Calculated properties

rev-vdW-DF2 gives Ag_Si in the topmost plane of tetragonal MoSi<sub>2</sub>(112) (Si termination) (remark: this method missed its lab check on pure metals) an Ag-for-Si substitution energy vs. solid silver and silicon of 0.69 eV and an energy change on moving the impurity to this site from an equivalent site 4.4 Å below the surface of -2.23 eV.